First-principles data

Hf3TeSe8 (space group R-3m) by r2SCAN+rVV10 → cell volume per atom 26.6 Å³ per atom
GaCsSe₂ (space group C2/c) by PET-OMAD-S (machine-learned potential) → cell volume per atom 33.2 Å³ per atom